DFT results

According to optPBE-vdW, the (001) surface of Zr3Al2O (P4132) (5.5 Å film) has an ionization potential (IP) of 3.62 eV. At the HSE06 hybrid DFT level, a neutral Te vacancy defect (site 7 of 9) in a sheet of Bi$_3$InSb$_2$Te$_9$ (simulation box of 30 atoms) shows an ionization potential (IP) of 5.01 eV. At the HISS level, a 2D sheet of ordered In$_{0.5}$Al$_{0.5}$Cl$_3$ shows an ionization potential (IP) of 9.54 eV. According to DFT (PBEsol), a (001)-oriented surface of LaSbO$_4$ (lanthanum orthoantimonate) (No. 15) (film thickness 6.1 Å) has an ionization potential (IP) of 5.65 eV. At the r²SCAN+D3(BJ) level, ordered Mg$_{0.2}$Cd$_{0.8}$Se (100) (No. 82) (film thickness 4.8 Å) shows an ionization potential (IP) of 6.10 eV. According to MS-B86bl, La$_2$PdNiSb$_2$ (11-20) (No. 187) (film thickness 9.0 Å) has an ionization potential (IP) of 3.65 eV. At the DFT (PBEsol) level, CsI$_4$ (001) (No. 14) (film thickness 20.4 Å) shows an ionization potential (IP) of 5.47 eV. At the N12-SX level, Sc$_3$AuO$_6$ (100) (No. 2) (film thickness 6.4 Å) shows an ionization potential (IP) of 6.78 eV. According to DFT (PBEsol), Ag$_2$SnSSe$_2$ (010) (No. 36) (film thickness 3.6 Å) has an ionization potential (IP) of 5.12 eV. At the DFT-LDA level, the (100) surface of ScBiO3 (Pnma) (5.8 Å film) shows an ionization potential (IP) of 5.74 eV. According to WC, MgZn$_2$Te$_3$ (100) (No. 119) (film thickness 4.4 Å) has an ionization potential (IP) of 5.58 eV. According to HSE06 hybrid DFT, K$_2$PbSn$_2$Se$_4$ (010) (No. 12) (film thickness 4.2 Å) has an ionization potential (IP) of 5.04 eV. At the r2SCAN meta-GGA level, a (100)-oriented surface of Ag$_3$AsS$_4$ (silver tetrathioarsenate) (No. 121) (film thickness 11.3 Å) shows an ionization potential (IP) of 6.15 eV. According to AM05, the (010) surface of Cd5Se3Te2 (R3m) (4.4 Å film) has an ionization potential (IP) of 5.53 eV. According to DFT (PBEsol), orthorhombic lanthanum orthotantalate (110) (film thickness 3.8 Å) has an ionization potential (IP) of 6.01 eV. At the N12-SX level, a sheet of MoTe2 shows an ionization potential (IP) of 5.04 eV.